crystal	system	functional	remark	slope of the formation energy with tensile biaxial strain in the (001) plane (charge +1, Fermi level at the valence band top) [meV/%]	slope of the formation energy with tensile strain under uniaxial stress along [100] (charge +1, Fermi level at the valence band top) [meV/%]
m-hafnium dioxide	defect pair of Y incorporated on the Hf sublattice and interstitial Cu, most stable geometry for each charge state	HSE06	the supercell may bias an open shell's anisotropy; not checked against measurements	-246	-109